Calculations on Cs2Au2Te5Se [C2] with PET-OMat-S (machine-learned potential) yield a G$_{VRH}$ of 4.01 GPa, a Hill-averaged Young's modulus of 10.58 GPa, a maximum zone-centre phonon frequency ω$_{max}$ of the modelled cell of 182.1 cm^-1, a formation energy referenced to the C2/c phases of CsAuSe$_{3}$ and CsAuTe$_{3}$ of 4.98 meV per atom, a Voigt-Reuss-Hill Poisson ratio ν$_{VRH}$ of 0.321 and a longitudinal acoustic velocity (polycrystalline average) of 1.625 km s⁻¹.